{"compound": "rhombohedral CaLaAsSe", "space_group": "R3m, #160", "system": "point defect La(Ca)×, 28-atom cell", "method": "r2SCAN", "mean radial displacement of the defect's first coordination shell (positive outward) [Å]": 0.005, "displacement d_max of the most displaced host atom [Å]": 0.041}
{"compound": "triclinic SnSi₅C₂Ge₄", "space_group": "P1, #1", "system": "point defect Sn(Si)× (site 5 of 5), 24-atom cell", "method": "PBEsol", "remark": "doubtful: the cells may differ in a second way, such as a distortion that only some of them made, so their differences needn't come from the stated change", "mean radial displacement of the defect's first coordination shell (positive outward) [Å]": 0.248, "displacement d_max of the most displaced host atom [Å]": 0.655}
{"compound": "hexagonal CaLaNi₄Ge₂", "space_group": "P6̄m2, #187", "system": "point defect Ca(La)×, 32-atom cell", "method": "r2SCAN", "mean radial displacement of the defect's first coordination shell (positive outward) [Å]": -0.011, "displacement d_max of the most displaced host atom [Å]": 0.070}
{"compound": "tetragonal IrRh₅S₈", "space_group": "I4̄m2, #119", "system": "point defect Rh(S)× (next to 1 Ir and 3 Rh), 28-atom cell", "method": "r2SCAN", "mean radial displacement of the defect's first coordination shell (positive outward) [Å]": 0.107, "displacement d_max of the most displaced host atom [Å]": 0.189}
{"compound": "Zr3MnAl3Si2", "space_group": "P-62m", "system": "neutral Zr-on-Si antisite, 27-atom cell", "method": "r2SCAN", "mean radial displacement of the defect's first coordination shell (positive outward) [Å]": 0.070, "displacement d_max of the most displaced host atom [Å]": 0.202}
{"compound": "orthorhombic Ni₃AgCu₄", "space_group": "Pmm2, #25", "system": "point defect Vac(Ni)× (next to 6 Cu and 6 Ni), 32-atom cell", "method": "r2SCAN", "mean radial displacement of the defect's first coordination shell (positive outward) [Å]": -0.023, "displacement d_max of the most displaced host atom [Å]": 0.053}
{"compound": "Mg3Y2Si3N8", "space_group": "Pm", "system": "neutral Mg vacancy (site 2 of 2), 32-atom cell", "method": "r2SCAN", "mean radial displacement of the defect's first coordination shell (positive outward) [Å]": 0.278, "displacement d_max of the most displaced host atom [Å]": 0.391}
{"compound": "TiVO4", "space_group": "Pnc2", "system": "neutral V vacancy, 24-atom cell", "method": "r2SCAN", "mean radial displacement of the defect's first coordination shell (positive outward) [Å]": 0.192, "displacement d_max of the most displaced host atom [Å]": 0.299}
{"compound": "orthorhombic Au₃Ag₂In", "space_group": "Pmmn, #59", "system": "point defect Au(Ag)×, 24-atom cell", "method": "r2SCAN", "mean radial displacement of the defect's first coordination shell (positive outward) [Å]": 0.005, "displacement d_max of the most displaced host atom [Å]": 0.045}
{"compound": "tetragonal Y₄FeZn₃", "space_group": "P4/mmm, #123", "system": "point defect Zn(Y)× (8-fold site), 32-atom cell", "method": "r2SCAN", "mean radial displacement of the defect's first coordination shell (positive outward) [Å]": -0.301, "displacement d_max of the most displaced host atom [Å]": 0.345}
{"compound": "tetragonal Ti₃MnFe₂", "space_group": "P4/mmm, #123", "system": "point defect Fe(Mn)×, 24-atom cell", "method": "PBEsol", "mean radial displacement of the defect's first coordination shell (positive outward) [Å]": -0.001, "displacement d_max of the most displaced host atom [Å]": 0.006}
{"compound": "orthorhombic Sc₃In₂AlN₆", "space_group": "Pmm2, #25", "system": "point defect Vac(In)× (site 1 of 2), 48-atom cell", "method": "r2SCAN", "mean radial displacement of the defect's first coordination shell (positive outward) [Å]": 0.098, "displacement d_max of the most displaced host atom [Å]": 0.126}